Calculated properties

r2SCAN meta-GGA run on Y2Pt2Cu [Immm] finished: ħω_p = 3.46 eV, RMS Fermi velocity = 4.53 ×10⁵ m/s, product of electrical resistivity ρ and carrier mean free path λ = 20.7 ×10⁻¹⁶ Ω m², minimum plasma frequency = 2.41 eV, maximum plasma frequency = 4.73 eV, product of bulk resistivity and mean free path (ρ_0λ) along the optimal axis = 12.4 ×10⁻¹⁶ Ω m²
r2SCAN meta-GGA run on Pd₅Au [C2/m] finished: ħω_p = 5.69 eV, RMS Fermi velocity = 3.94 ×10⁵ m/s, product of electrical resistivity ρ and carrier mean free path λ = 8.15 ×10⁻¹⁶ Ω m², minimum plasma frequency = 5.47 eV, maximum plasma frequency = 5.80 eV, product of bulk resistivity and mean free path (ρ_0λ) along the optimal axis = 7.58 ×10⁻¹⁶ Ω m²
r2SCAN meta-GGA run on BaScPt₂Al [I4̄m2] finished: ħω_p = 3.78 eV, RMS Fermi velocity = 4.15 ×10⁵ m/s, product of electrical resistivity ρ and carrier mean free path λ = 15.7 ×10⁻¹⁶ Ω m², minimum plasma frequency = 3.36 eV, maximum plasma frequency = 3.98 eV, product of bulk resistivity and mean free path (ρ_0λ) along the optimal axis = 13.6 ×10⁻¹⁶ Ω m²
r2SCAN meta-GGA run on Ag₄Te₃S₈ [R3̄m] finished: ħω_p = 1.21 eV, RMS Fermi velocity = 3.01 ×10⁵ m/s, product of electrical resistivity ρ and carrier mean free path λ = 117 ×10⁻¹⁶ Ω m², minimum plasma frequency = 0.87 eV, maximum plasma frequency = 1.35 eV, product of bulk resistivity and mean free path (ρ_0λ) along the optimal axis = 101 ×10⁻¹⁶ Ω m²